First-principles data

r2SCAN meta-GGA predicts that an In atom (bonded to 5 O; 3.93 Å from the defect) at an O vacancy holding two H (charge 0; as two H on metals; the missing O was bonded to 2 In, 1 Ga and 1 Zn; nearest metals Zn at 2.0 Å, Ga at 2.4 Å, In at 2.5 Å, In at 2.5 Å and Ga at 3.3 Å) in amorphous InGaZnO4 with a low mass density of 4.75 g cm⁻³ (remark: such values missed their lab check, which had only other elements; a learned potential made the glass; the sign means little, as η is near 1) has a nuclear quadrupole interaction constant C_Q(¹¹⁵In) of 254 MHz and a ηQ of 0.98.